First-principles data

When trigonal HfNb5N6 in No. 162 is calculated with GGA-PBE, the volume per atom is 11 Å^3/atom.
We ran GFN1-xTB (tight binding) on tetragonal GeSi5N8 in No. 82 and found that its calculated energy band gap is 3.7 eV.
We ran PET-MAD-S 1.6 (machine-learned potential) on orthorhombic Ga4Al2P5As in No. 25 and found that its Voigt–Reuss–Hill shear modulus is 47.08 GPa, its Young's modulus (Voigt–Reuss–Hill average) is 117.1 GPa, its Poisson's ratio (Hill) is 0.244, its Vickers hardness (empirical model) is 7.108 GPa, its longitudinal sound speed in the polycrystalline material is 6.083 km s⁻¹ and its v_t (polycrystal) is 3.541 km s⁻¹.
When RhNiCu in I4mm (+1% biaxial strain in the (001) plane) is calculated with DFT-LDA, the calculated energy band gap is 0.0 eV.
When tetragonal NaBiS2 in No. 123 (at 1 GPa) is calculated with GGA-PBEsol, the volume per atom is 22 Å^3/atom.
We ran PET-OMAD-S (machine-learned potential) on trigonal CoNi7Si4 in No. 164 (at 5 GPa) and found that its volume per atom is 10 Å^3/atom.
When trigonal Ga5Al3N8 in No. 156 is calculated with GGA-PBEsol, the hole conductivity effective mass (directional harmonic mean) is 0.682 m_e.
When tetragonal HfZr3O8 in No. 115 (-3% uniaxial strain along [001]) is calculated with GGA-PBE, the ⟨ε_⊥⟩ is 0.315 %.
When orthorhombic MnFeCoNi in No. 25 (+0.8% biaxial strain in the (001) plane) is calculated with PET-OMat-S (machine-learned potential), the volume per atom is 11 Å^3/atom.
We ran vdW-DF-C09 on 1T-HfSe2 in No. 164 and found that its lowest optical phonon frequency at Γ (imaginary shown as negative) is 96.24 cm⁻¹.
We ran SevenNet-l3i5 (machine-learned potential) on trigonal Zn2SSe in No. 156 and found that its volume per atom is 22 Å^3/atom.
When ErMn2C2 in C2/c is calculated with GGA-PBE (remark: 4f levels left out), the calculated E_g sampled on the k-grid (possibly larger than the full-zone gap, set to 0 when less than 0.1 eV) is 0.00 eV.